We ran DFT-PBEsol on Ag1 Ca2 Pb1 (space group Amm2) and found that its formation enthalpy is -0.4 eV atom⁻¹.

We ran PET-OMat-S (machine-learned potential) on In1 Li1 Lu4 S8 (space group F4̄3m) and found that its cell volume per atom is 24 Å³ per atom.

When moissanite-6H (SiC) (+1% biaxial strain in the (0001) plane) is calculated with GFN1-xTB (tight binding), the CBM effective mass is 0.61 m₀. In experiments on unstrained SiC (6H, P63mc), the electron mass is 0.69 m_e.

When In2 S3 (space group Cc) is calculated with DFT-PBEsol, the static dielectric constant κ is 11. When In2 S3 (I41/amd) is measured, the static permittivity is 13.5.

We ran GFN1-xTB (tight binding) on Mo1 S8 W3 (space group P6̄m2) (+2.25% biaxial strain in the (0001) plane) and found that its hole effective mass (harmonic mean over directions) is 0.634 m₀, its strain-induced change in total energy is 11.84 meV per atom and its mean biaxial stress (tension positive) is 4.726 GPa.

We ran DFT-PBEsol on ZrPdSi2 (space group Pmn21) (+2% uniaxial strain along [001], other dimensions held) and found that its mean density of states in a window of roughly ±0.2 eV centred on E_F is 0.286 states/eV per atom, its strain-induced change in total energy is 4.743 meV per atom and its applied uniaxial stress (σ > 0 for tension) is 4.754 GPa.

We ran DFT (LDA) on ZrMoN2 (space group P-3m1) (+2% uniaxial strain along [1-100]) and found that its cell volume per atom is 11 Å³ per atom.

We ran DFT-PBEsol on Mo2 Nb1 Ta1 W2 (space group Amm2) (+1.6% biaxial strain in the (100) plane) and found that its lattice parameter a is 3.139 Å, its cell length b is 4.593 Å, its unit-cell edge length c is 13.68 Å, its D_calc is 14.04 g cm⁻³, its average nearest-neighbor distance is 2.729 Å and its shortest bond length from Mo to its first coordination sphere is 2.703 Å.